DFT results

According to r2SCAN meta-GGA, Sc₆InGa₅ (Immm) has a g(EF) of 0.44 per eV per atom.
At the r2SCAN meta-GGA level, La₃In₂ (P4/mbm) shows a g(EF) of 1.03 per eV per atom.
According to r2SCAN meta-GGA, V₂CuAl (P4/mmm) has a g(EF) of 0.45 per eV per atom.
According to r2SCAN meta-GGA, Y2Mg3Pd2 (C2/m) has a g(EF) of 0.48 per eV per atom.